Computed values

Crystal, Method, Nearest-neighbour C_ads–Ru_surf distance [Å], d_C–H of the adsorbed species [Å]
CH3 adsorbed on Ru(0001), rev-vdW-DF2, 2.28, 1.12